Simulation summary

We ran r2SCAN on Hf on Zr's site in ZrSi2 (Cmcm) (remark: not checked against measurements) and found that its solution energy of Hf relative to bulk Hf and bulk Zr is 0.30 eV. We ran ωB97M-V/SMD//B3LYP-D4 on the aqueous cleavage of the Si-N bond of Si(NH2)3-NH2 (a cluster model of silicon nitride) by HF2⁻ (4 further explicit waters, etchant at 1 mol/L, associative path) (remark: this method missed its lab check; the change with temperature is unreliable; ωB97M-V's Si-N barriers are far below those from measured etch rates) and found that its ΔG‡(80 °C, largest rise from reactants or any earlier minimum) is 42.2 kJ mol⁻¹ and its common logarithm of the transition-state theory (TST) rate per bond per second in 1 molar etchant at 80 °C is 6.6. We ran HSE06 on r2SCAN geometries on an O atom (bonded to 1 Ga and 2 Zn; 3.26 Å from the defect) at interstitial H (charge -1; as H on metal; nearest metals Ga at 1.7 Å, Zn at 1.8 Å, Ga at 2.8 Å, Ga at 3.0 Å and Ga at 3.1 Å) in amorphous indium gallium zinc oxide with an atomic ratio of In:Ga:Zn = 1:4:1 (remark: such values missed their lab check; a learned potential made the glass; usually not the lowest form at this charge) and found that its ¹⁷O quadrupole coupling C_Q (eQV_zz/h) is 4.75 MHz. When the aqueous cleavage of the Si-H bond of Si(OH)-H on an edge of a ten-atom cage cut from silicon and capped with H, as on a (100) face (a cluster model of silicon) by acid hydrolysis with H3O⁺ (3 further explicit waters, etchant at 1 mol/L, direct path with no adduct) is calculated with ωB97M-V/C-PCM//B3LYP-D4 (remark: this method missed its lab check; probably too high, as the hydronium must stay beside the bond), the ΔG‡(25 °C, largest rise from reactants or any earlier minimum) is 131.5 kJ mol⁻¹ and the common logarithm of the transition-state theory (TST) rate per bond per second in 1 molar etchant at 25 °C is -10.2.